We ran DFT-HSE06 on orthorhombic SrCuO2 and found that its optical permittivity ε_opt is 4.15, its optical refractive index is 2.04, its Δn is 0.456, its sub-gap reflectivity R is 0.117 and its electronic polarisability is 6.97 Å³ per formula unit.

We ran DFT-r2SCAN on YAgZrS4 (Imma) and found that its optical permittivity ε_opt is 7.32, its ionic part of the relative permittivity is 13.9, its optical refractive index is 2.71, its Δn is 0.091, its sub-gap reflectivity R is 0.212 and its electronic polarisability is 26.8 Å³ per formula unit.

When cervantite (SbO2) is calculated with DFT-HSE06, the optical permittivity ε_opt is 4.59, the optical refractive index is 2.14, the Δn is 0.117, the sub-gap reflectivity R is 0.132 and the electronic polarisability is 5.09 Å³ per formula unit. In the lab, SbO2 (Pna21) shows a refractive index of 2 (cervantite, at 589 nm).

We ran DFT-r2SCAN on MgTaVO6 (P42nm) (remark: has imaginary modes) and found that its optical permittivity ε_opt is 6.87, its optical refractive index is 2.62, its Δn is 0.041, its sub-gap reflectivity R is 0.201, its electronic polarisability is 15.1 Å³ per formula unit and its max. polar LO freq. is 860 cm⁻¹.

We ran r2SCAN and r2SCAN+rVV10 on Cs2NaYCl6 (Fm-3m) and found that its optical permittivity ε_opt is 2.70, its ionic part of the relative permittivity is 4.63, its optical refractive index is 1.64, its Δn is 0.000, its sub-gap reflectivity R is 0.059 and its electronic polarisability is 26.0 Å³ per formula unit.

When MnSbS2Cl (Pnma) is calculated with r2SCAN+rVV10 and PBEsol+U, the optical permittivity ε_opt is 8.21, the ionic part of the relative permittivity is 19.0, the optical refractive index is 2.86, the Δn is 0.512, the sub-gap reflectivity R is 0.233 and the electronic polarisability is 18.3 Å³ per formula unit.

We ran r2SCAN and HSE06 on Ca3Fe2N4 (Imm2) and found that its optical permittivity ε_opt is 5.75, its ionic part of the relative permittivity is 7.31, its optical refractive index is 2.40, its Δn is 0.641, its sub-gap reflectivity R is 0.169 and its electronic polarisability is 21.4 Å³ per formula unit.

When Ba3GeO5 (R3m) is calculated with DFT-HSE06, the optical permittivity ε_opt is 3.21, the optical refractive index is 1.79, the Δn is 0.010, the sub-gap reflectivity R is 0.080 and the electronic polarisability is 17.7 Å³ per formula unit. In experiments on Ba3GeO5 (tetragonal), the refractive index is 1.9 (at 589 nm, least principal value).

We ran DFT-HSE06 on d-type KCuF3 and found that its optical permittivity ε_opt is 2.34, its optical refractive index is 1.53, its Δn is 0.023, its sub-gap reflectivity R is 0.044 and its electronic polarisability is 4.89 Å³ per formula unit.

We ran DFT-HSE06 on CuNi9O10 (P-1) and found that its optical permittivity ε_opt is 5.23, its optical refractive index is 2.29, its Δn is 0.066, its sub-gap reflectivity R is 0.153 and its electronic polarisability is 25.6 Å³ per formula unit.

When MoO(SO4) (P-1) is calculated with DFT-HSE06, the optical permittivity ε_opt is 5.11, the optical refractive index is 2.26, the Δn is 1.229, the sub-gap reflectivity R is 0.149 and the electronic polarisability is 12.1 Å³ per formula unit.

We ran DFT-HSE06 on BaGa2GeSe6 (P1) and found that its optical permittivity ε_opt is 6.36, its optical refractive index is 2.52, its Δn is 0.102, its sub-gap reflectivity R is 0.187 and its electronic polarisability is 40.6 Å³ per formula unit.